Compound & Space group & Case & Functional & Remark & Result \\
\hline
vanadium(IV) carbide & Fm-3m & boron trapped by the carbon vacancy, B at a site neighboring 6 V & PBEsol on rescaled r2SCAN geometries & not checked against measurements; run without spin, though r2SCAN would give the crystal moments & vacancy trapping energy of interstitial boron neglecting zero-point energy (positive when trapping is favorable) 0.84 eV; zero-point-corrected vacancy binding energy E$_{bind}$ of interstitial B (ZPE from r2SCAN, positive when binding is favorable) 0.85 eV \\
columbium carbide & Fm-3m & boron trapped by the carbon vacancy, B at a site neighboring 6 Nb & r²SCAN & not checked against measurements & vacancy trapping energy of interstitial boron neglecting zero-point energy (positive when trapping is favorable) 3.27 eV; interstitial B–vacancy binding energy including zero-point energy (positive = attractive) 3.28 eV \\